First-principles data

Q: What does PBEsol on HSE06 geometries give for the magnesium–chlorine complex (Mg_Zr–Cl_O) in monoclinic ZrO2 (charge 0, spin 1/2, on the O site with 3 Zr at a mean 2.09 Å, about C1 symmetry, nucleus: Zr with 6 O at 2.05 to 2.25 Å and 1 Cl at 2.67 Å, 5.1 Å from the atom with the most spin) (remark: this charge is never the stable one; the isotropic part is numerically unsure by about 3 MHz; the isotropic part lacks core polarization)?
A: The isotropic ⁹¹Zr hyperfine coupling a is -1.14 MHz.